{"formula": "MgCd2SeTe2", "sg": "P3m1", "case": "neutral Mg vacancy (next to 3 Se and 1 Te), 36-atom cell", "xc": "r2SCAN", "mean outward NN displacement Δr around the defect [Å]": 0.053, "maximum atomic displacement in the host lattice [Å]": 0.369}
{"formula": "CdHg2S3", "sg": "Cc", "xc": "PBEsol", "volume [Å3/atom]": 25}